Calculated properties

amorphous oxide of In and Ga in the atomic ratio 1:2, O atom (of those within 4 Å) whose 1s level changes most at an O vacancy (charge 0) by HSE06 on r2SCAN geometries (remark: such values missed their lab check; a learned potential made the glass; some sites may ionize in a larger cell; some sites include a lasting rearrangement of the glass) -> average magnitude of C_Q = e²qQ/h for ¹⁷O across 33 sites 4.85 MHz, minimum absolute nuclear quadrupole coupling constant C_Q of oxygen-17 among 33 sites 1.84 MHz, maximum magnitude of the ¹⁷O quadrupolar coupling constant C_Q over 33 sites 7.74 MHz, SD (1σ) of abs(C_Q) for ¹⁷O over 33 sites 1.35 MHz, mean magnitude of the nuclear quadrupole coupling constant C_Q of ¹⁷O over the 4 sites bonded to 3 Ga 5.71 MHz, mean magnitude of the ¹⁷O quadrupolar coupling constant C_Q over the 9 sites coordinated by 2 In and 1 Ga 4.70 MHz
HfO2 (monoclinic, (001) orientation) on SiO2 (amorphous), O vacancy (charge -2; 5.9 Å into the monoclinic HfO2 from the interface; nearest its centre are Hf at 1.8 Å, Hf at 1.9 Å and Hf at 2.0 Å) in a stack by PBEsol on HSE06 geometries (remark: atoms' shifts narrowly missed their lab check; one small model of the interface) -> initial-state O 1s BE with the defect minus that without it, for one atom 3.5 Å from the defect center -0.35 eV, initial-state Hf 4f BE with the defect minus that without it, for one atom 3.6 Å from the defect center -0.52 eV, initial-state O 1s BE with the defect minus that without it, for one atom 3.7 Å from the defect center -0.28 eV
β-trisilicon tetranitride, Ti replacing Si adjacent to Al replacing Si, charge 0, spin 1/2, about C1 symmetry, nucleus: Si with 4 N at 1.72 to 1.77 Å, 1.77 Å from the atom with the most spin, the higher in isotropic coupling's size of 2 such by DFT-HSE06 -> integrated spin magnetization in the atom's Voronoi volume 0.000 electrons, s-orbital spin population in the atom's PAW sphere -0.003 electrons, p-orbital spin population in the atom's PAW sphere -0.007 electrons, d-orbital spin population in the atom's PAW sphere 0.005 electrons
Ti(CH3)Cl3 adsorbed on an aluminum-terminated Al3Ti(110) slab precovered with 17.9 titanium atoms per nm², slab cell with a surface area of 1.4 nm² by rev-vdW-DF2 (remark: the surface itself rearranges; the program warned about an electronic state; the layer rearranges into a lower form than its reference; it may split as it lands) -> shortest bond from adsorbate Ti to surface Ti 2.65 Å, closest C(ads)–Ti(surf) contact 2.21 Å, closest Cl(ads)–Ti(surf) contact 2.35 Å, d(Ti–C) in the adsorbate 2.43 Å, d_max(C-H) within the adsorbate 1.12 Å, d_max(Ti-Cl) within the adsorbate 2.61 Å
gas-phase abstraction Cu(Me-amd) + CH3 → Cu(CH3NC(CH2)NCH3) + CH4, Me-amd: N,N'-dimethylacetamidinate by ωB97M-V//ωB97X-D3(BJ) (remark: this method missed its lab check on transition metals' reaction enthalpies) -> ΔH of reaction at 298 K -34.1 kJ mol⁻¹, molar Gibbs energy change on reaction at 100 °C and a pressure of 1 bar -28.9 kJ mol⁻¹, molar Gibbs energy change on reaction at 200 °C and a pressure of 1 bar -27.7 kJ mol⁻¹, molar Gibbs energy change on reaction at 300 °C and a pressure of 1 bar -26.4 kJ mol⁻¹, molar Gibbs energy change on reaction at 400 °C and a pressure of 1 bar -25.1 kJ mol⁻¹
Ni(CH2CHCH2)2 on Cl-precovered (5.7 nm⁻²) Ni-terminated δ-Ni2Si(100), b<a<c, slab cell with a surface area of 1.05 nm² by rev-vdW-DF2 (remark: this method missed its lab check on clean surfaces; it binds differently on the clean surface) -> adsorption energy relative to that on the clean surface (positive = destabilized) 1.37 eV
product complex for the gas-phase protonolysis reaction RuH(O)F3 + H2 → RuH2(O)F2 + HF, 2S+1 = 1 by ωB97M-V//ωB97X-D3(BJ) (remark: not checked against measurements; a species has a lower, rearranged form) -> H(298 K) − ΣH(free reactants, 298 K) -83.1 kJ mol⁻¹
amorphous oxide of Ga and Zn in the atomic ratio 5:1, Zn atom (bonded to 5 O; 3.89 Å from the defect) at an O vacancy (charge +2; the missing O was bonded to 3 Ga; nearest metals Ga at 1.9 Å, Ga at 2.6 Å, Ga at 2.8 Å, Ga at 3.0 Å and Ga at 3.0 Å) by DFT-r2SCAN (remark: not checked against measurements; a learned potential made the glass; includes a lasting rearrangement of the glass; without the cell's charged background, about 0.2 eV higher per unit of positive charge; with the core hole its sign may differ) -> Zn 1s BE shift (initial state only) vs. mean Zn BE of the defect-free film 0.49 eV, defect-induced initial-state shift in the Zn 1s binding energy of the same atom 0.50 eV